[r2SCAN+rVV10 on rescaled rev-vdW-DF2 geometries] near-surface diffusion of atomic N into the Nb(110) slab, 1.6 N atoms/nm², from the lowest-energy site within 2.15 Å below the surface to the lowest-energy site at a depth of 2.15–4.3 Å (remark: the same calculation in rev-vdW-DF2 missed its lab check): overall classical barrier height (ZPE excluded) = 1.62 eV
[r2SCAN] amorphous In-Ga-Zn oxide (In:Ga:Zn = 2:3:1), O atom (bonded to 2 Ga and 1 Zn; 2.62 Å from the defect) at an O vacancy (charge 0; the missing O was bonded to 1 In and 2 Ga; nearest metals In at 1.6 Å, Ga at 1.8 Å, Ga at 2.1 Å, In at 2.9 Å and In at 3.6 Å) (remark: such values missed their lab check; a learned potential made the glass): ¹⁷O QCC (C_Q) = -3.87 MHz, electric-field-gradient (EFG) asymmetry η = 0.77
[HSE06 on r2SCAN+rVV10 geometries] polar orthorhombic ZrO2 (space group 29) with cation-site Al at 12.5% and compensating O vacancies on 3.12% of the O sublattice, ε_xx = ε_yy = 0% referred to the polar phase's (001) plane, this phase's own lowest-energy orientation, one SQS realization, Zr28Al4O62 (remark: not checked against measurements; the best-oriented polar phase is strongly distorted): calculated E_gap (counting any defect levels) = 5.37 eV
[HISS] interstitial H near the interface of ZrO2/SiO2 on Si(001), 1.4 Å into the amorphous ZrO2 from interface 3, the second interface of SiO2 with ZrO2, bonded to 1 O at charge +1, bonded to 2 Zr at charge -1 (remark: one site in one model; shallow levels aren't counted): charge state of lowest formation energy with E_F at the silicon valence band edge = 1 e, thermodynamically stable charge state for E_F at the Si CBM = -1 e
[harmonic transition-state theory on RPBE//rev-vdW-DF2] reaction cyclo[CH(Si)CHCHCHCH]* → (Cp)* + Si* on Si/Ti-terminated Ti5Si3(0001) (remark: the program warned about an electronic state): decadic logarithm of the forward rate coefficient in s⁻¹ at 200 °C = 12.9, decadic logarithm of the forward rate coefficient in s⁻¹ at 300 °C = 12.9, decadic logarithm of the forward rate coefficient in s⁻¹ at 400 °C = 13.0, log10 of the backward rate constant in site⁻¹ s⁻¹ at 300 °C and unit coverages = 3.4
[r2SCAN on r2SCAN+rVV10 geometries] freestanding corundum-type Ga2O3 (α phase, R-3c) nanosheet with (11-20) faces and a thickness of 10 cation layers, Miller indices referred to a 5.0 × 5.0 × 13.4 Å cell, clean surface (remark: not checked against measurements): surface energy per unit area (mean of both faces) = 1.63 J m⁻², energy above bulk β (C2/m) = 225.2 meV per cation, relative energy of the source crystal with respect to bulk monoclinic β (C2/m) = 28.6 meV per cation, absolute difference in E_vac between the top and bottom surfaces = 0.00 eV
[B3LYP-D4/C-PCM] the aqueous cleavage of the In-P bond of InCl2(H2O)-PH2 (a cluster model of InP) by acid hydrolysis with H3O⁺, 3 further explicit waters, etchant at 1 mol/L, hydrolysis (remark: this method missed its lab check; the metal has fewer neighbors than in many solids, so may react far more easily than its film; the metal may hold too few waters; ωB97M-V's barriers on metals are below measured ones): free-energy increase ΔG at 25 °C between the two states identified by ωB97M-V as setting the barrier = 60.5 kJ mol⁻¹
[rev-vdW-DF2] transition state for diffusion of H into the Al-terminated γ-TiAl(110) surface, indices of the four-atom cell, the most weakly bound atom of an adsorbed layer of 10.2 H atoms/nm² (7 per cell), with the others left on the surface, between its most stable site on the surface and that up to 2.15 Å deep: z(H) − z(top atoms of clean surface) = -1.25 Å, H–Al NN distance = 1.76 Å, H–Ti NN distance = 1.79 Å, r(H–H) to the nearest neighbouring H atom = 1.93 Å, minimum separation between this H and the remaining H adatoms = 1.93 Å, AIM atomic charge q_H = -0.97 e
[r2SCAN+rVV10 on rev-vdW-DF2 geometries] clean platinum (111) surface, ordered monolayer of the phosphonic acid C12H11O3P (R-PO(OH)2 → RPO3H* + ½ H2, R = biphenyl-4-yl), grafting density 3.75 molecules/nm², 1 per simulation cell (remark: this kind of calculation missed its lab check; such changes were mostly too negative): work function shift relative to the uncoated surface = -2.01 eV
[LAK on r2SCAN geometries] amorphous In-Ga oxide (In:Ga = 1:2), O atom (bonded to 2 Ga; to 1 In and 2 Ga without the defect; 3.71 Å from the defect) at an O vacancy holding two H (charge 0; as two H on metals; the missing O was bonded to 2 In and 1 Ga; nearest metals Ga at 1.9 Å, Ga at 2.7 Å, In at 2.9 Å, Ga at 3.2 Å and In at 3.3 Å) (remark: such values missed their lab check; a learned potential made the glass): ¹⁷O QCC (C_Q) = 3.69 MHz
[r2SCAN+rVV10] Ta(NMe2)5 adsorbed on bare θ-TaN(0001), ending in Ta, associative (non-dissociative) adsorption at 1.12 nm⁻² (remark: the surface is metastable, as it has a lower form; at best metastable, as a reacted form is lower in r2SCAN+rVV10): d_min(C_ads-Ta_surf) = 2.66 Å, d_min(N_ads-Ta_surf) = 2.27 Å, d_min(H_ads-Ta_surf) = 2.03 Å, largest Δr(Ta–N) upon adsorption = 0.363 Å, largest Δr(C–H) upon adsorption = 0.040 Å, largest Δr(C–N) upon adsorption = 0.027 Å
[transition-state theory with Eckart tunneling on ωB97M-V//ωB97X-D3(BJ)] gas-phase reaction AlH(CH3)2 + (CH3)2NNH2 → AlH(CH3N(CH3)NH)(CH3) + CH4 (remark: this method missed its lab check on rates): common logarithm of the limiting high-pressure reaction probability per collision at 100 °C = -7.9, common logarithm of the limiting high-pressure reaction probability per collision at 200 °C = -7.6, common logarithm of the limiting high-pressure reaction probability per collision at 300 °C = -7.4, common logarithm of the limiting high-pressure reaction probability per collision at 400 °C = -7.2
[r2SCAN+rVV10] bare Co(0001) surface, O atom (bonded to S, and to Co of the surface) of intact adsorbed MeSO3H, at a coverage of 1.19/nm² (remark: at best metastable, as a reacted form is lower): O-S bond distance = 1.46 Å, O–Co bond length to the surface = 2.10 Å, Δz above the uppermost heavy atom of the adsorbate-free surface = 2.2 Å
[binary-encounter-Bethe (BEB) theory on G0W0 levels//ωB97X-D3(BJ)] gaseous Co(CO)2(NO)(py), name: dicarbonyl(nitrosyl)(pyridine)cobalt (remark: not checked against measurements; spin-contaminated): total cross section for ionization by electron impact at 8 eV = 0.118 Å², total cross section for ionization by electron impact at 10 eV = 0.797 Å², total cross section for ionization by electron impact at 12 eV = 1.78 Å², total cross section for ionization by electron impact at 15 eV = 3.63 Å², total cross section for ionization by electron impact at 20 eV = 8.39 Å², total cross section for ionization by electron impact at 30 eV = 16.3 Å²
[r2SCAN+rVV10] Ru(EtCp)2 adsorbed on amorphous Al2O3 with 7.2 F per nm², associative (non-dissociative) adsorption at 0.45 nm⁻² (remark: one small patch, and a learned potential made the glass; the surface is metastable, as it has a lower form): deformation energy of the substrate = 0.55 eV, adsorbate distortion energy = 0.12 eV, interaction energy of the deformed adsorbate and surface = -1.94 eV, nonlocal dispersion component of E_ads = -0.52 eV
[r2SCAN ΔSCF on r2SCAN+rVV10 geometries] a-SiO2 (4.1 OH/nm²), Mo atom (in Cl3Mo; bonded to 3 Cl, and to 2 O of the surface) of the adsorbed product of the step O-H* + O-MoCl4* → (O)2MoCl3* + HCl (earlier: MoCl5 binds at O-H and loses Cl as HCl), at a coverage of 0.69/nm² (remark: not checked against measurements; one small patch, and a learned potential made the glass; the surface is metastable, as it has a lower form; the product may have lower forms; less sure, as electrons probably drifted into a level that the hole pulls down; about the mean of a spin-split line; functionals disagree widely; less sure for a transition metal in a compound): core-level Mo 3d5/2 binding-energy shift relative to Mo bonded to 6 C in gaseous hexacarbonylmolybdenum = 3.86 eV, final-state (screening) part of the Mo 3d5/2 shift (relative to Mo bonded to 6 C in gaseous hexacarbonylmolybdenum) = -0.45 eV
[r2SCAN] In-Ga-Zn oxide (amorphous, 1:2:1 metal atomic ratio), In atom (with a share of the trapped electrons; neighbours O at 2.06, 2.15, 2.33 and 2.64 Å; nearest metal Zn at 2.53 Å; 3.44 Å from the defect) at interstitial H (charge -1; as a hydroxyl; nearest metals Zn at 2.3 Å, Zn at 2.4 Å, Ga at 2.6 Å, Zn at 2.8 Å and Ga at 3.1 Å) (remark: a learned potential made the glass; metals trap two of the electrons, and in HSE06 such forms are almost never as stable as charge +1): defect-induced increase in the s-electron population of the atom's sphere = 0.21
[r2SCAN ΔSCF on HSE06 geometries] HfO2/SiO2/Si(001), O atom (bonded to 2 Si at 1.66 to 1.67 Å with an angle of 130°; bonded to the added Si; 0.4 Å into the amorphous HfO2 from the SiO2/HfO2 interface nearest the channel's lower face) at Si on Hf's site (charge 0; 1.9 Å into the amorphous HfO2 from the SiO2/HfO2 interface nearest the channel's lower face) in a stack (remark: atoms' shifts narrowly missed their lab check; one small model of the interface; includes a wider rearrangement of the stack; includes this model's interface dipole): O 1s XPS chemical shift from the mean line inside the amorphous SiO2 on the top face of the channel in the defect-free stack = 0.06 eV
[PBE0-D3(BJ)//ωB97X-D3(BJ)] the gas-phase dissociative electron attachment e⁻ + CrO2(OH)(OtBu) → CrO2(OH)⁻ + OtBu (remark: not checked against measurements; the double hybrid and the other functionals disagree): 0 K thermochemical limit for the reaction = 0.33 eV
[r2SCAN+rVV10] non-polar orthorhombic (Pbcn) Hf0.5Zr0.5O2 with Mg on 6.25% of the cation sites and W on 6.25% of the cation sites, stress-free, one quasi-random Hf14Zr14Mg2W2O64 cell (remark: not checked against measurements): min(a_pc, b_pc, c_pc) = 4.922 Å, second-longest pseudocubic lattice parameter = 5.187 Å, longest pseudocubic lattice parameter = 5.677 Å
[r2SCAN+rVV10//rev-vdW-DF2] elementary step CH3OH* → CH3* + OH* over Ru(0001) in the presence of 2.0 preadsorbed CH2CHCHCH2 species per nm², 1.02 nm² surface supercell (remark: the same calculation in rev-vdW-DF2 missed its lab check on clean surfaces' barriers; a structure isn't fully relaxed; a lower path, on which other bonds change too, may exist; it binds differently on the clean surface): change in apparent activation energy relative to the clean surface, both measured from the gas phase = -0.40 eV
[HSE06] hexagonal GaN, Be interstitial paired with Ga-site Mn, net charge +1, electron spin 5/2, roughly Cs local symmetry: total beryllium spin population = 0.02 electrons, total gallium spin population = 0.11 electrons, total manganese spin population = 4.52 electrons, total nitrogen spin population = 0.34 electrons
[r2SCAN] MgO [Fm-3m, No. 225], Mg-site Tc, spin-polarized, total moment 3 μB at charge state +2 and 2 μB at charge state +1 (remark: from an extrapolated curve; such barriers missed their lab check, and real ones can be far lower): classical electron capture barrier at charge +2 from the configuration coordinate diagram = 1.19 eV
[LAK on r2SCAN geometries] In-Ga-Zn oxide (amorphous, 1:1:4 metal atomic ratio), O atom (bonded to 1 Ga and 2 Zn; 3.68 Å from the defect) at an O vacancy with one H 2.9 Å away (charge -1; as H on metal; the missing O was bonded to 4 Zn; the metals nearest to the vacant site are Zn at 1.1 Å, Zn at 1.6 Å, Zn at 2.2 Å, Zn at 3.2 Å and Zn at 3.3 Å) (remark: such values missed their lab check; a learned potential made the glass; metals trap two of the electrons, and in HSE06 such forms are almost never as stable as charge +1; includes a lasting rearrangement of the glass): ¹⁷O QCC (C_Q) = 4.96 MHz